ordered AlZrTe0.5Se0.5 (P4mm, No. 99) / DFT-HSE06 (remark: doubtful: it includes the strain energy of another functional's geometry) / formation energy referenced to the P4/nmm phases of AlZrTe and AlZrSe 15.11 meV/atom